First-principles data

Q: What does vdW-DF2 give for NbSeS (space group Pm) (remark: doubtful: the cell and its end members may not have kept one structure)?
A: The alloy formation enthalpy from the R3m parent compounds NbSe<sub>2</sub> and NbS<sub>2</sub> is -2.534 meV atom⁻¹.